First-principles data

Formula  Space group  Case  Theory  Result
ordered Zr0.5Ti0.5Si0.5Ge0.5  Pm, monoclinic  Al atom occupying a Si lattice site (next to 2 Ge, 4 Ti and 3 Zr), 25% Al  PBEsol  density of states within about 0.4 eV of the Fermi level 0.419 states/eV per atom
ordered FeS0.5Se0.5  P4/nmm, tetragonal  Sb atom occupying a Se lattice site, under +1.5% of biaxial strain in the (001) plane, 25% Sb  PBE  density of states within about 0.4 eV of the Fermi level 0.747 states/eV per atom; spin polarisation near the Fermi level -25.87 %; net spin moment of the cell 2.56 μB; largest spin moment on one atom 0.741 μB
Ti2NbTa2C5  Cm, monoclinic  neutral vacant Ti site (site 2 of 2), 30-atom cell  PBE  density of states within about 0.4 eV of the Fermi level 0.268 states/eV per atom
PdPb2  I4/mcm, tetragonal  Cu atom occupying a Pd lattice site, 1 in 8  WC  density of states within about 0.4 eV of the Fermi level 0.459 states/eV per atom